Computed values

vdW-DF3-opt2 run on triclinic C8H12P4 (P-1), at 3 GPa finished: calculated band gap = 1.8 eV
DFT-HSE06 run on orthorhombic SnLi8GeO8 (Amm2) finished: calculated band gap = 5.1 eV
r2SCAN+D3(BJ) run on F (R-3m), at 8 GPa (remark: doubtful: two programs disagree under rVV10) finished: calculated band gap = 2.7 eV
mTASK run on spinel In2CdO4 (Fd-3m), at 12 GPa finished: calculated band gap = 2.9 eV